Pt$_5$Au (P4/mmm), Ni substitutional on Pt (Ni$_{Pt}$) (site 3 of 3), with 5% nickel | DFT-PBEsol | spin polarisation near the Fermi level -7.17 % | total spin moment per cell 1.857 μ_B | largest on-site spin moment 0.784 μ_B
MnAu12Cu3 (P4/mmm) | DFT-PBEsol | spin polarisation near the Fermi level -12.25 % | largest on-site spin moment 4.186 μ_B
CuAu-type NiPt, Cd substitutional on Pt (Cd$_{Pt}$), with 6.25% cadmium | DFT-PBEsol (remark: doubtful) | spin polarisation near the Fermi level -32.21 % | total spin moment per cell 14.77 μ_B | largest on-site spin moment 0.660 μ_B
(111)-oriented RhNi$_3$ surface (Pm-3m), 8.2-Å-thick slab | DFT-HSE06 | spin polarisation near the Fermi level -24.71 % | largest on-site spin moment 1.197 μ_B
Ta$_2$VPd$_9$ (P4/mmm) | DFT-r2SCAN (remark: not the ground state) | spin polarisation near the Fermi level 26.83 % | largest on-site spin moment 2.426 μ_B
(100)-oriented LaRuFeP$_2$ surface (I-4m2), 3.9-Å-thick slab | DFT-PBEsol | spin polarisation near the Fermi level -26.09 % | largest on-site spin moment 1.325 μ_B
vanadyl molybdate (VMoO$_5$) (P4/n), K substitutional on Mo (K$_{Mo}$), on 1 of 4 sublattice sites | DFT-PBEsol | spin polarisation near the Fermi level -24.73 % | largest on-site spin moment 0.096 μ_B
Fe$_2$NiW (P4/mmm) | DFT-r2SCAN (remark: doubtful: the cells may be in different spin or electronic states, so their differences needn't come from the stated change) | spin polarisation near the Fermi level -9.91 % | element-resolved orbital moment for the most magnetic element 0.043 μ_B